Calculated properties

formula	symmetry	case	method	ionization potential [eV]
BaCuSi$_{2}$P$_{3}$	P2$_{1}$/m	(010) face, terminated by BaCuP over SiP, from the bulk band edges	DFT-HSE06	3.91
kesterite Cu$_{2}$BeSnSe$_{4}$	-	(110) face, terminated by Se over CuSn, from the bulk band edges	DFT-HSE06	5.51
KLiYF5	P21/c	(010) surface, ending in Li over F, F, K, F, F and F, from the bulk band edges	DFT-r2SCAN	7.84
Ti2Pt2AlSb	I-42d	(112) surface, ending in 2 Ti over Pt, from the bulk band edges	DFT-r2SCAN	3.84
LaCuTeS	P2$_{1}$/c	(010) face, terminated by La over Te, from the bulk band edges	DFT-r2SCAN	3.17
ZnMo2O7	P21	(101) surface, ending in O over O and Mo, from the bulk band edges	DFT-r2SCAN	8.99
Ru$_{2}$HfSi	Fm$\bar{3}$m	(111) face, terminated by a half-occupied layer of Ru over Si, from the bulk band edges	DFT-HSE06	4.43
(111) vacancy-ordered double perovskite Cs2PtCl6 surface	-	Cs-terminated, with 3 Cl beneath, from the bulk band edges	DFT-HSE06	7.47
Ti$_{3}$Ni$_{4}$Sb$_{4}$	I$\bar{4}$2m	(101) face, terminated by Sb over Ni, from the bulk band edges	DFT-r2SCAN	4.88
C$_{12}$H$_{24}$INaO$_{6}$	R$\bar{3}$	(11$\bar{2}$0) face, terminated by a half-occupied layer of H$_{6}$C$_{2}$ over C, from the bulk band edges	DFT-HSE06	4.76
Ba$_{2}$IrO$_{5}$	Pnma	(100) face, terminated by Ba (out of BaIr) over 2 O, O, Ir (out of BaIr) and BaO, from the bulk band edges	DFT-HSE06	5.61
BaLa$_{2}$FeS$_{5}$	I4/mcm	(102) face, terminated by La over S, from the bulk band edges	DFT-r2SCAN	3.83
MgZnSnF$_{6}$	P312	(10$\bar{1}$0) face, terminated by a half-occupied layer of SnF$_{2}$ over Zn, from the bulk band edges	DFT-r2SCAN	6.27
K$_{2}$MgCl$_{4}$	I4/mmm	(101) face, terminated by a half-occupied layer of Cl over K, from the bulk band edges	DFT-HSE06	7.47
ordered WSe$_{0.5}$S$_{1.5}$	P$\bar{6}$m2	(0001) face, terminated by Se over W, from the bulk band edges	r²SCAN+rVV10	5.18
Ba$_{2}$CePtO$_{6}$	Fm$\bar{3}$m	(110) face, terminated by 2 O over Ba$_{2}$CePtO$_{2}$, from the bulk band edges	DFT-HSE06	6.63